Relaxed structures from a DFT study of Si on B's site at the perfect screw dislocation in BN (F-43m)

They can include metastable forms and reference structures, such as a clean host or a free molecule. Learned potentials proposed many of the starting structures, and made any amorphous part.

The defect in the dipole's cell (B287N288Si, charge +1), relaxed in r2SCAN:
576
Lattice="13.5706 -12.5353 1.2763 13.1723 12.5353 -1.2763 0 0 10.2107" pbc="T T T"
N 7.884 5.991 -0.605
B 9.375 6.489 -0.479
N 9.376 8.05 -0.458
N 10.878 3.884 -0.354
N 16.783 6.03 -0.357
B 18.264 6.556 -0.432
N 15.315 3.931 -0.274
B 12.353 4.414 -0.311
B 16.783 4.471 -0.328
N 12.347 5.98 -0.335
B 13.822 6.517 -0.31
N 13.815 8.084 -0.284
B 10.87 8.536 -0.32
B 15.289 8.622 -0.278
N 13.873 1.822 -0.156
B 15.325 2.367 -0.191
N 10.909 10.108 -0.165
N 15.27 10.19 -0.198
B 12.352 10.686 -0.144
N 12.475 -0.292 0.03
B 9.507 0.191 0.01
B 2.747 0.287 0.025
B 13.913 0.253 -0.018
B 25.118 0.275 0.027
B 16.916 -1.806 0.192
N 8.153 -0.387 0.245
B 7.05 0.386 0.244
N 2.71 1.852 0.169
N 11.048 -2.402 0.252
B 4.162 2.398 0.252
N 4.162 3.953 0.341
B 19.936 -3.908 0.514
N 19.925 -2.336 0.472
B 8.086 -1.86 0.481
N 7.131 1.863 0.507
B 22.009 2.346 0.491
N 22.009 3.897 0.514
B 5.639 4.474 0.458
B 7.13 6.531 0.604
B 6.577 -3.899 0.766
N 6.574 -2.337 0.815
B 21.398 -1.852 0.813
N 20.496 1.868 0.769
B 8.65 2.328 0.793
N 8.64 3.892 0.763
B 19.005 4.48 0.82
N 10.122 5.969 0.844
N 19.011 6.028 0.797
N 5.088 -4.419 0.865
N 17.528 3.954 0.937
B 10.128 4.405 0.865
B 11.605 6.486 0.925
B 16.039 6.544 0.942
N 21.514 -0.38 1.034
B 20.405 0.396 1.033
B 17.524 2.401 1.026
N 13.101 3.904 0.998
B 14.569 4.443 0.993
N 14.564 6.008 0.966
N 11.604 8.045 0.956
N 16.033 8.109 0.966
B 13.078 8.593 1.007
B 3.558 -1.806 1.083
N 11.66 1.796 1.078
N 16.076 1.852 1.108
B 13.117 2.336 1.079
N 13.073 10.164 1.095
B 14.525 10.708 1.127
N 10.29 -0.321 1.342
N 14.669 -0.263 1.299
N 25.854 -0.282 1.252
N 3.499 -0.234 1.254
N 19.061 -0.203 1.298
B 11.716 0.222 1.265
B 22.854 0.241 1.312
B 0.557 0.264 1.298
B 4.925 0.323 1.333
B 16.107 0.285 1.252
B 14.705 -1.831 1.431
N 11.872 -10.716 1.475
B 13.33 -10.18 1.475
B 13.266 -3.937 1.549
N 13.252 -2.374 1.469
B 10.299 -1.881 1.526
N 4.908 1.879 1.526
N 13.306 -8.623 1.555
B 14.774 -8.086 1.56
N 14.766 -6.526 1.587
B 11.801 -6.033 1.632
B 16.239 -5.99 1.611
N 11.797 -4.476 1.604
N 16.232 -4.427 1.588
B 17.704 -3.898 1.63
N 17.682 -2.326 1.55
B 19.138 -1.792 1.585
N 22.79 1.791 1.611
B 10.327 -8.119 1.689
N 10.321 -6.564 1.708
N 8.838 -2.421 1.702
B 6.368 2.409 1.709
N 19.213 -6.508 1.757
B 8.83 -3.951 1.774
N 6.389 3.945 1.783
N 20.703 -4.444 1.871
B 21.252 4.445 1.881
N 7.885 5.994 1.947
B 7.329 -5.998 1.95
N 7.33 -4.444 1.958
N 19.756 3.948 2.048
B 7.885 4.436 1.952
B 22.198 -3.955 2.056
N 22.21 -2.416 2.122
B 19.729 2.416 2.125
B 9.374 6.496 2.074
B 18.264 6.556 2.121
N 9.376 8.051 2.095
B 4.339 -3.896 2.2
B 5.79 -1.795 2.249
N 9.427 1.777 2.227
N 10.878 3.885 2.199
B 12.353 4.414 2.243
B 16.783 4.471 2.225
N 12.347 5.978 2.219
N 16.783 6.029 2.196
B 13.822 6.517 2.243
B 10.853 8.572 2.218
N 4.32 -2.326 2.281
N 18.273 1.882 2.305
B 10.895 2.313 2.28
N 15.315 3.931 2.279
N 13.816 8.083 2.27
B 15.288 8.622 2.276
N 10.851 10.137 2.314
B 23.672 -1.87 2.353
N 13.873 1.822 2.396
B 15.325 2.367 2.362
N 15.272 10.19 2.357
B 12.312 10.684 2.392
N 1.304 -0.259 2.532
N 23.661 -0.312 2.498
N 5.698 -0.206 2.534
B 13.913 0.253 2.535
B 18.285 0.328 2.497
N 12.474 -0.292 2.583
N 16.865 -0.233 2.576
B 9.507 0.192 2.562
B 25.092 0.236 2.576
B 2.747 0.287 2.578
N 14.078 -10.707 2.71
B 15.534 -10.164 2.745
B 12.501 -1.858 2.722
B 16.915 -1.806 2.746
N 2.71 1.853 2.722
B 11.097 -10.205 2.833
N 15.519 -8.602 2.826
N 14.013 -4.452 2.837
B 15.481 -3.913 2.831
N 11.048 -2.402 2.805
N 15.462 -2.347 2.752
N 8.153 -0.387 2.798
B 7.05 0.386 2.797
B 4.162 2.399 2.805
N 11.077 -8.646 2.907
B 12.555 -8.11 2.864
B 16.988 -8.065 2.881
N 12.546 -6.551 2.887
N 16.985 -6.506 2.91
B 14.02 -6.013 2.863
B 11.052 -3.957 2.892
N 4.162 3.953 2.893
B 9.574 -6.033 3.031
B 18.464 -5.981 2.985
N 9.575 -4.486 3.007
N 18.46 -4.419 2.964
N 19.943 -2.334 3.016
B 8.086 -1.86 3.034
B 22.012 2.344 3.046
B 5.639 4.475 3.011
B 19.944 -3.901 3.064
N 7.131 1.864 3.059
N 22.009 3.898 3.069
N 8.082 -6.54 3.158
B 7.13 6.533 3.155
B 6.577 -3.899 3.319
B 21.448 -1.853 3.35
N 20.497 1.868 3.323
B 8.65 2.328 3.345
N 8.64 3.893 3.315
N 19.011 6.029 3.349
N 5.088 -4.419 3.418
N 6.574 -2.337 3.368
B 10.128 4.407 3.417
B 19.005 4.479 3.373
N 10.121 5.97 3.395
N 13.101 3.903 3.55
N 17.528 3.954 3.489
B 14.57 4.442 3.545
N 14.565 6.007 3.518
B 11.602 6.493 3.471
B 16.039 6.544 3.495
N 11.598 8.057 3.499
N 16.034 8.108 3.518
B 3.558 -1.806 3.637
N 21.52 -0.381 3.585
B 20.413 0.393 3.587
N 11.66 1.796 3.631
B 13.117 2.336 3.631
B 17.524 2.401 3.579
B 13.071 8.596 3.556
N 13.057 10.163 3.638
N 16.075 1.852 3.661
B 14.517 10.707 3.674
N 25.848 -0.287 3.803
N 3.499 -0.234 3.807
N 19.065 -0.203 3.849
B 11.716 0.222 3.818
B 22.87 0.205 3.835
B 0.549 0.259 3.849
B 16.106 0.285 3.805
N 10.29 -0.321 3.895
N 14.668 -0.263 3.852
B 4.925 0.323 3.886
N 11.86 -10.734 4.028
B 13.323 -10.19 4.029
N 13.252 -2.374 4.022
B 14.705 -1.831 3.984
N 13.302 -8.628 4.108
B 14.773 -8.089 4.113
N 14.766 -6.527 4.139
N 16.232 -4.427 4.14
B 13.265 -3.937 4.102
N 17.687 -2.326 4.1
B 10.299 -1.881 4.078
B 19.152 -1.792 4.13
N 4.908 1.879 4.078
B 10.326 -8.119 4.243
B 11.801 -6.033 4.185
B 16.239 -5.991 4.163
N 11.797 -4.476 4.157
B 17.706 -3.897 4.18
N 22.796 1.782 4.157
N 10.32 -6.563 4.261
N 19.213 -6.508 4.309
B 8.83 -3.951 4.327
N 8.838 -2.421 4.255
B 6.368 2.409 4.261
N 6.389 3.945 4.335
N 20.702 -4.444 4.423
B 21.252 4.444 4.432
B 7.329 -5.998 4.503
N 7.33 -4.444 4.511
B 7.885 4.435 4.504
N 7.884 5.993 4.5
B 22.196 -3.952 4.603
N 19.756 3.948 4.6
B 9.373 6.495 4.624
N 9.374 8.049 4.646
N 22.206 -2.417 4.673
B 19.731 2.415 4.676
N 16.783 6.03 4.749
B 18.264 6.556 4.674
B 4.34 -3.897 4.753
N 4.321 -2.326 4.834
B 5.791 -1.795 4.802
N 9.427 1.777 4.779
B 10.894 2.313 4.832
N 10.878 3.884 4.751
N 15.315 3.931 4.832
B 12.353 4.414 4.793
B 16.783 4.471 4.778
N 12.347 5.978 4.767
B 13.821 6.516 4.794
N 13.815 8.083 4.819
B 10.851 8.57 4.757
B 15.288 8.621 4.826
N 10.849 10.133 4.838
B 23.668 -1.877 4.855
N 13.872 1.822 4.949
N 18.274 1.881 4.857
B 15.325 2.367 4.914
N 15.271 10.189 4.905
B 12.311 10.681 4.93
N 23.66 -0.317 5.045
B 18.286 0.327 5.047
N 1.301 -0.261 5.084
N 12.474 -0.292 5.136
N 5.698 -0.206 5.087
N 16.865 -0.234 5.127
B 9.507 0.191 5.115
B 25.089 0.23 5.121
B 2.744 0.286 5.13
B 13.913 0.254 5.088
N 14.075 -10.71 5.262
B 15.531 -10.166 5.297
N 15.462 -2.347 5.303
B 12.501 -1.858 5.275
B 16.917 -1.806 5.296
B 7.05 0.386 5.349
N 2.708 1.852 5.274
B 11.093 -10.213 5.382
N 15.518 -8.604 5.379
B 12.553 -8.112 5.417
B 16.987 -8.065 5.433
N 12.546 -6.552 5.44
B 14.02 -6.014 5.415
N 14.013 -4.452 5.389
B 11.052 -3.957 5.445
B 15.481 -3.914 5.382
N 11.048 -2.402 5.358
N 8.153 -0.387 5.35
B 4.161 2.398 5.357
N 4.161 3.952 5.446
N 11.077 -8.648 5.459
N 16.985 -6.507 5.462
B 18.463 -5.982 5.537
N 18.46 -4.419 5.516
B 9.574 -6.033 5.584
N 9.575 -4.486 5.56
B 19.942 -3.901 5.612
N 19.941 -2.334 5.564
B 8.086 -1.86 5.586
N 7.131 1.863 5.612
B 22.016 2.338 5.592
N 22.009 3.896 5.619
B 5.638 4.473 5.563
N 8.082 -6.54 5.711
B 7.128 6.53 5.706
B 6.577 -3.899 5.871
N 6.574 -2.337 5.921
B 21.444 -1.856 5.885
N 20.497 1.866 5.875
B 8.649 2.327 5.897
N 8.64 3.891 5.868
B 19.005 4.479 5.924
N 10.121 5.966 5.947
N 19.011 6.029 5.902
N 5.088 -4.419 5.971
N 17.528 3.954 6.042
B 10.128 4.404 5.968
B 11.604 6.485 6.018
B 16.039 6.544 6.047
N 11.603 8.043 6.042
N 21.518 -0.384 6.135
B 20.412 0.391 6.136
B 17.524 2.401 6.13
N 13.101 3.904 6.102
B 14.569 4.443 6.098
N 14.564 6.008 6.071
N 16.033 8.108 6.071
B 13.076 8.59 6.103
B 3.558 -1.807 6.187
N 11.66 1.796 6.184
N 16.075 1.852 6.213
B 13.117 2.336 6.184
N 13.071 10.162 6.18
B 14.526 10.706 6.22
N 10.29 -0.321 6.447
N 14.669 -0.263 6.404
N 25.846 -0.29 6.354
N 3.499 -0.234 6.359
N 19.064 -0.204 6.401
B 11.716 0.222 6.37
B 22.87 0.2 6.37
B 0.548 0.258 6.4
B 4.925 0.323 6.438
B 16.107 0.285 6.356
B 14.705 -1.831 6.536
N 11.859 -10.736 6.581
B 13.32 -10.193 6.58
N 13.252 -2.374 6.574
B 10.299 -1.881 6.631
N 4.907 1.878 6.631
N 13.302 -8.629 6.66
B 14.772 -8.09 6.665
N 14.765 -6.528 6.692
B 11.801 -6.034 6.738
B 16.238 -5.991 6.716
N 11.797 -4.476 6.71
N 16.232 -4.428 6.692
B 13.266 -3.938 6.654
B 17.704 -3.898 6.731
N 17.685 -2.326 6.651
B 19.145 -1.791 6.676
N 22.796 1.78 6.706
B 10.327 -8.12 6.794
N 10.32 -6.564 6.814
N 8.838 -2.42 6.807
B 6.367 2.407 6.814
N 19.212 -6.509 6.862
B 8.83 -3.951 6.879
N 6.388 3.943 6.888
N 20.7 -4.446 6.975
B 21.252 4.446 6.982
B 7.329 -5.997 7.055
N 7.33 -4.444 7.063
B 22.192 -3.958 7.148
B 7.884 4.432 7.057
N 7.883 5.989 7.052
N 22.202 -2.42 7.22
B 19.729 2.416 7.225
N 19.756 3.948 7.152
B 9.372 6.486 7.175
B 18.264 6.556 7.226
N 9.372 8.041 7.196
B 4.339 -3.896 7.306
N 9.427 1.777 7.332
N 10.878 3.884 7.304
B 12.353 4.414 7.347
B 16.783 4.471 7.33
N 12.346 5.98 7.322
N 16.782 6.03 7.301
B 13.821 6.516 7.347
B 10.864 8.531 7.292
N 10.897 10.089 7.316
N 4.32 -2.326 7.386
B 23.663 -1.884 7.357
B 5.791 -1.795 7.354
N 18.273 1.881 7.408
B 10.895 2.312 7.385
N 15.315 3.931 7.384
N 13.814 8.083 7.373
B 15.288 8.621 7.379
N 13.873 1.822 7.502
B 15.325 2.367 7.467
N 15.27 10.189 7.459
B 12.351 10.677 7.466
N 1.302 -0.261 7.635
N 23.66 -0.321 7.597
N 5.698 -0.206 7.639
B 13.913 0.254 7.64
B 18.285 0.328 7.597
N 12.475 -0.292 7.688
N 16.865 -0.234 7.68
B 9.507 0.191 7.668
B 25.091 0.23 7.668
B 2.746 0.286 7.682
N 14.074 -10.711 7.814
B 15.531 -10.167 7.849
B 12.502 -1.858 7.827
B 16.916 -1.806 7.847
N 2.709 1.851 7.826
B 11.094 -10.214 7.93
N 15.517 -8.605 7.931
N 14.013 -4.452 7.942
B 15.481 -3.914 7.935
N 11.048 -2.402 7.91
N 15.463 -2.347 7.856
N 8.153 -0.387 7.903
B 7.05 0.386 7.902
B 4.161 2.397 7.909
N 11.076 -8.648 8.011
B 12.553 -8.113 7.968
B 16.986 -8.067 7.986
N 12.546 -6.552 7.993
N 16.984 -6.507 8.015
B 14.02 -6.014 7.968
B 11.052 -3.957 7.997
N 4.16 3.951 7.998
B 9.574 -6.032 8.136
B 18.461 -5.985 8.089
N 9.575 -4.486 8.113
N 18.458 -4.42 8.069
N 19.93 -2.332 8.11
B 8.086 -1.86 8.139
B 22.011 2.351 8.137
B 5.637 4.47 8.116
B 19.936 -3.906 8.162
N 7.131 1.863 8.165
N 22.008 3.901 8.169
N 8.082 -6.539 8.263
B 7.122 6.519 8.26
B 6.577 -3.899 8.424
B 21.404 -1.853 8.408
N 20.495 1.87 8.426
N 8.64 3.891 8.421
N 5.088 -4.419 8.523
N 6.574 -2.337 8.473
B 8.65 2.327 8.451
B 10.128 4.404 8.522
B 19.005 4.48 8.477
N 10.121 5.968 8.501
N 19.011 6.029 8.454
N 17.528 3.954 8.594
N 14.564 6.008 8.624
B 11.604 6.486 8.578
B 16.039 6.544 8.6
N 11.6 8.054 8.605
N 16.033 8.109 8.623
B 3.558 -1.806 8.741
N 21.516 -0.377 8.686
B 20.407 0.398 8.69
N 11.66 1.796 8.736
B 13.117 2.336 8.737
B 17.524 2.401 8.682
N 13.101 3.904 8.655
B 14.569 4.443 8.651
B 13.077 8.592 8.661
N 13.061 10.162 8.741
N 16.075 1.852 8.766
B 14.524 10.707 8.778
N 25.846 -0.29 8.906
N 3.499 -0.234 8.912
B 11.716 0.222 8.923
B 22.851 0.248 8.908
B 16.107 0.285 8.909
N 10.29 -0.321 9
N 14.669 -0.263 8.957
N 19.064 -0.202 8.955
B 0.555 0.26 8.952
B 4.925 0.323 8.991
N 11.86 -10.737 9.132
B 13.322 -10.193 9.131
N 13.252 -2.374 9.127
B 14.706 -1.831 9.089
N 13.302 -8.629 9.213
B 14.772 -8.089 9.218
N 14.765 -6.528 9.245
N 16.232 -4.428 9.245
B 13.266 -3.937 9.207
N 17.686 -2.326 9.205
B 10.299 -1.881 9.184
B 19.142 -1.788 9.231
N 22.792 1.798 9.25
N 4.907 1.878 9.183
B 10.327 -8.118 9.345
B 11.801 -6.033 9.29
B 16.238 -5.992 9.269
N 11.797 -4.476 9.262
B 17.704 -3.898 9.286
N 10.321 -6.563 9.366
N 19.209 -6.514 9.415
B 8.83 -3.951 9.432
N 8.838 -2.421 9.36
B 6.368 2.408 9.367
N 6.389 3.944 9.441
N 20.688 -4.463 9.529
B 21.252 4.445 9.536
B 7.329 -5.998 9.608
N 7.33 -4.444 9.616
B 7.885 4.433 9.611
B 22.165 -3.996 9.698
N 22.092 -2.457 9.747
N 19.756 3.948 9.705
B 19.728 2.417 9.78
B 4.339 -3.896 9.858
N 4.32 -2.326 9.939
B 5.791 -1.795 9.907
N 9.427 1.777 9.885
B 10.895 2.313 9.938
Si 23.655 -1.866 9.958
N 18.273 1.881 9.962
N 1.303 -0.26 10.188
N 5.698 -0.206 10.192
N 16.865 -0.234 10.233
N 23.656 -0.195 10.181
B 18.283 0.328 10.153
N 14.076 -10.71 10.366
B 15.533 -10.166 10.401
N 15.463 -2.347 10.409
B 12.502 -1.858 10.38
B 11.098 -10.204 10.48
N 15.518 -8.604 10.484
B 12.555 -8.11 10.521
B 16.987 -8.066 10.539
N 12.547 -6.551 10.545
B 14.02 -6.013 10.52
N 14.013 -4.451 10.495
B 11.052 -3.957 10.55
B 15.481 -3.914 10.488
N 11.077 -8.645 10.563
N 16.984 -6.507 10.568
B 18.461 -5.985 10.644
N 18.457 -4.421 10.623
B 9.574 -6.033 10.689
N 9.575 -4.486 10.665
N 8.082 -6.54 10.816
